Calculated properties

PBE+D3(BJ) run on ordered Ge1.5Si1.5N4 (#146), neutral vacancy on the N sublattice (V_{N}) (next to 3 Si), 28-atom cell, μ_i = μ_i(pure element) (remark: doubtful: it includes the strain energy of another functional's geometry) finished: defect formation energy = 5.45 eV
HSEsol run on beta-CuCl finished: theoretical smallest direct gap = 2.252 eV; vs experiment: CuCl (F-43m): band gap 3.3 eV (approximate)
GGA-PBEsol run on Ge1 Hf2 (#140), neutral vacancy on the Ge sublattice (V_{Ge}), 24-atom supercell, Hf-rich conditions finished: defect formation energy = 1.31 eV
GGA-PBE run on CsCl-type PdAl, (110)-oriented surface, film 10.8 angstroms in thickness finished: density of states within about 0.2 eV of the Fermi level = 0.338 states/eV per atom
Tersoff (force field) run on diamond-cubic Ge (Fd-3m), neutral Ge vacancy, 54-atom cell, from the pure elements finished: defect formation energy = 3.61 eV; vs experiment: Ge (Fd-3m): vacancy formation energy 2 eV (quenching)
r²SCAN run on Al1 In1 O6 Sc1 Y1 (#146) finished: energy of formation = -3.17 eV/atom
GGA-PBE run on ordered AlP0.5As0.5 (#31), neutral interstitial H (H_{i}), 32-atom cell, μ_i = μ_i(pure element) (remark: doubtful: it includes the strain energy of another functional's geometry) finished: defect formation energy = 2.23 eV
GGA-PBE run on ordered Sc0.875In0.125N (#12), neutral interstitial Li (Li_{i}), 32-atom cell, μ_i = μ_i(pure element) finished: defect formation energy = 2.60 eV
PBE+D3(BJ) run on 3R-MoSSe finished: volume = 18.3 Å³/atom
GGA-PBEsol run on Be1 S3 Se1 Zn3 (#160), (11-20)-oriented surface, film 7.5 angstroms in thickness finished: mean distance to the nearest neighbour = 2.205 Å, distance between the film's outermost nuclei = 6.511 Å, shortest distance between two atoms = 2.018 Å
PBE+D3(BJ) run on Se5 Te1 (#5) finished: bulk modulus = 30 GPa
LDA+U run on zinc-blende GaAs, Fe on the Ga site (Fe_{Ga}), substituted fraction x = 1/16 (remark: doubtful) finished: net spin moment of the cell = 5.002 μB
HSE06@PBE run on ordered Hf0.5Zr0.5GeO4 (#5), neutral vacancy on the O sublattice (V_{O}) (site 2 of 2), 24 atoms per supercell finished: theoretical widest gap near the Fermi level = 4.053 eV, theoretical gap between filled and empty levels = 4.053 eV
GGA-PBE run on FeSi-type CrSi, (001)-oriented surface, film 4.6 angstroms in thickness finished: mean distance to the nearest neighbour = 2.262 Å, distance between the film's outermost nuclei = 2.750 Å, shortest distance between two atoms = 2.174 Å
LDA run on ε-FeSi-type NiSi, (001)-oriented surface, film 4.5 angstroms in thickness finished: density of states within about 0.2 eV of the Fermi level = 0.405 states/eV per atom
r2SCAN+rVV10+SOC run on Cd6 S5 Se1 (#157) (remark: doubtful: it includes the strain energy of another functional's geometry) finished: energy of mixing from CdSe and CdS in the P63mc structure = 1.725 meV/atom
GLLB-SC run on wurtzite MgTe (#186) finished: theoretical band gap = 4.43 eV; vs experiment: band gap 3.49 eV (β, wurtzite, direct)
mBJ run on ordered Ga0.75Al0.25Sb (#6) finished: theoretical widest gap near the Fermi level = 0.645 eV, theoretical gap between filled and empty levels = 0.645 eV
LDA run on ordered Sc0.5Al0.5N (#166), (10-10)-oriented surface, film 4.3 angstroms in thickness (remark: doubtful: the gap is so narrow that the bands may be crossed or inverted) finished: theoretical band gap = 0.12 eV
PBE0@PBE run on Zr2SSe3 (Cm), sheet, 3 layers finished: ionization energy = 6.53 eV
GGA-PBEsol run on GaAlNP (R3m) finished: density of states within about 0.4 eV of the Fermi level = 0.174 states/eV per atom
GGA-PBEsol run on InGa3C6N12 (R3) finished: static permittivity = 11.8
rev-vdW-DF2 run on θ-Al2O3 (#12), (100)-oriented surface, film 5.8 angstroms in thickness (remark: doubtful: it includes the strain energy of another functional's geometry) finished: surface energy = 0.85 J/m2; vs experiment: Al2O3 (phase not stated): mean surface energy 0.905 J/m² (face)
MACE-MPA-0 (machine-learned potential) run on Al2 As1 In10 P1 Sb10 (#1) finished: bulk modulus = 44 GPa